Computed values

Compound, Space group, Case, Theory, Remark, Result
CsGdS2, P6_3/mmc, "Bi on the S site, 1 of 16 replaced", TM, doubtful: the cell isn't fully relaxed, net magnetic moment of the simulation cell (spin only) 55.22 μB; maximum spin magnetic moment on a single atom 6.756 μB
RuAgF6, P-31c, "Co on the Ru site, 1 of 6 replaced", optB88-vdW, -, net magnetic moment of the simulation cell (spin only) 17 μB; maximum spin magnetic moment on a single atom 1.942 μB
Ru3Co5Si8, R3, "Ir on the Co site (next to 7 Si), 1 of 10 replaced", PBEsol, doubtful, net magnetic moment of the simulation cell (spin only) 1.847 μB
RuAl2, I4/mmm, "Ta on the Ru site, 1 of 9 replaced", r2SCAN, "doubtful: the moment doesn't fit the electron count, so bands are partly filled on this k-mesh", net magnetic moment of the simulation cell (spin only) 2.704 μB; maximum spin magnetic moment on a single atom 0.994 μB
wolframite-type NiMoO4, -, "Co on the Ni site, 1 of 4 replaced", PBEsol, not the ground state, net magnetic moment of the simulation cell (spin only) 9 μB; maximum spin magnetic moment on a single atom 2.456 μB
Rb2PdF2Cl2, Pmm2, "neutral F vacancy, 28-atom cell", LDA, -, net magnetic moment of the simulation cell (spin only) 1 μB; maximum spin magnetic moment on a single atom 0.624 μB
Be3Zn3SeTe5, P3m1, "I on the Te site (site 5 of 5), 1 of 15 replaced", r2SCAN, doubtful, net magnetic moment of the simulation cell (spin only) 0.491 μB; maximum spin magnetic moment on a single atom 0.042 μB
PbFCl-type EuOCl, -, "H on the O site, 1 of 8 replaced", HSE06, -, net magnetic moment of the simulation cell (spin only) 49 μB
Sr2As, I4/mmm, "neutral As self-interstitial, calculated in a cell of 30 atoms", r2SCAN, doubtful, net magnetic moment of the simulation cell (spin only) 0.078 μB; maximum spin magnetic moment on a single atom 0.054 μB
Cs2CdS2, Ibam, "Ga on the Cd site, 1 of 6 replaced", PBEsol, "doubtful: the moment doesn't fit the electron count, so bands are partly filled on this k-mesh", net magnetic moment of the simulation cell (spin only) 0.889 μB; maximum spin magnetic moment on a single atom 0.189 μB
LaScBi2O6, R3, "Sn on the Bi site (site 2 of 2), 1 of 6 replaced", PBEsol, -, net magnetic moment of the simulation cell (spin only) 1 μB; maximum spin magnetic moment on a single atom 0.161 μB
LiCd2GaS4, I-42m, "neutral Cd monovacancy, calculated in a cell of 32 atoms", PBEsol, "doubtful: the moment doesn't fit the electron count, so bands are partly filled on this k-mesh", net magnetic moment of the simulation cell (spin only) 1.829 μB; maximum spin magnetic moment on a single atom 0.208 μB
Tl2PbHfS4, C2/c, "neutral Hf-on-Pb antisite, calculated in a cell of 32 atoms", PBEsol, "doubtful: the moment doesn't fit the electron count, so bands are partly filled on this k-mesh", net magnetic moment of the simulation cell (spin only) 0.549 μB; maximum spin magnetic moment on a single atom 0.135 μB
L12 PtNi3, -, "vanadium on the Ni site, 1 of 24 replaced", r2SCAN, doubtful: two programs disagree under PBEsol, net magnetic moment of the simulation cell (spin only) 19.01 μB
Rb2SnAs2, Ibam, "Te on the As site, 1 of 12 replaced", r2SCAN, -, net magnetic moment of the simulation cell (spin only) 1 μB; maximum spin magnetic moment on a single atom 0.135 μB
K5PdO2Br, P4/mmm, "Sr on the K site (10-fold site), 1 of 20 replaced", PBEsol, "doubtful: the moment doesn't fit the electron count, so bands are partly filled on this k-mesh", net magnetic moment of the simulation cell (spin only) 0.774 μB; maximum spin magnetic moment on a single atom 0.011 μB
InAl5Sb6, Pm, "neutral In vacancy, 48-atom cell", LDA, doubtful, net magnetic moment of the simulation cell (spin only) 0.000 μB; maximum spin magnetic moment on a single atom 0.000 μB
TiSn4S5Se5, P3m1, "Br substituting for Se (site 3 of 5), 1 in 15", r2SCAN, doubtful, net magnetic moment of the simulation cell (spin only) 0.479 μB; maximum spin magnetic moment on a single atom 0.070 μB
LiNbO3-type MgTiO3, -, "H on the O site, 1 of 24 replaced", PBEsol, -, net magnetic moment of the simulation cell (spin only) 1 μB; maximum spin magnetic moment on a single atom 0.322 μB
Rb7Au5O2, Immm, "N on the O site, 1 of 4 replaced", M08-SO, -, net magnetic moment of the simulation cell (spin only) 1 μB; maximum spin magnetic moment on a single atom 0.556 μB
Fr2PdH6, Fm-3m, "neutral H monovacancy, calculated in a cell of 36 atoms", PBEsol, -, net magnetic moment of the simulation cell (spin only) 1 μB
ScPbIO6, P312, "neutral Cu at an interstitial site, calculated in a cell of 27 atoms", WC, -, net magnetic moment of the simulation cell (spin only) 0.998 μB; maximum spin magnetic moment on a single atom 0.361 μB
phenacite-type Ge3N4, -, "Au on the Ge site, 1 of 18 replaced", PBEsol, -, net magnetic moment of the simulation cell (spin only) 1 μB; maximum spin magnetic moment on a single atom 0.234 μB
2H ε-GaSe, -, "Ir on the Se site (site 2 of 2), 25% Ir-doped", rev-vdW-DF2, "doubtful: the moment doesn't fit the electron count, so bands are partly filled on this k-mesh", net magnetic moment of the simulation cell (spin only) 0.503 μB; maximum spin magnetic moment on a single atom 0.450 μB